DFT results

Cr₅(PO₄)₄ (P1̄) | r²SCAN+U shifted to the HSE06 gap | long-wavelength refractive index: 1.76 | ε_∞: 3.11 | index of refraction n for 589 nm light: 1.80 | static electronic birefringence: 0.059 | 589 nm birefringence: 0.080 | Abbe number (ν_d): 18
RaZnAsF (P4/nmm) | r2SCAN meta-GGA | volume: 23 Å3/atom
Fr₂AmBr₄ (I4/mmm) | r²SCAN+rVV10 | m_h* (ab plane): 2.2 m0
C₁₂H₂₀N₁₄Ni (P1̄) | r²SCAN+rVV10 | magnetization: 0.060 T